DFT (r2SCAN) run on (01-12) Sc2WB6 surface (space group R-3m) finished: electron work function = 3.95 eV
DFT (r2SCAN) run on SiTe2O8 (space group P-1), (100) surface finished: specific surface energy = 1.00 J/m^2
r2SCANh run on rhombohedral BiAlO3 finished: magnetic moment per atom = 0.00 μ_B/atom
DFT (r2SCAN) run on Sc4ZrN5 (space group I4/m), spin-orbit: if heavy finished: 300 K resistivity of 8-nm-wide square nanowires from r2SCAN, corrected for spin-orbit interaction where applicable = 28.4 μΩ cm
DFT (r2SCAN) run on Os3Al2Ge3 (space group P-4n2) finished: mean atomic volume = 14.9 Å3/atom
DFT (r2SCAN) run on (310) TaMo8Fe surface (space group P4/m) finished: electron work function = 4.60 eV
DFT (r2SCAN) run on (010) LiCo3Ni4Si14 surface (space group Immm), spin polarization neglected finished: specific surface energy = 1.11 J/m^2
rev-vdW-DF2 run on Pb2I3Cl (space group Pmn2_1) finished: mass per unit volume = 6.41 g/cm3, formation energy ΔEcp relative to the most competing phases = 31 meV per atom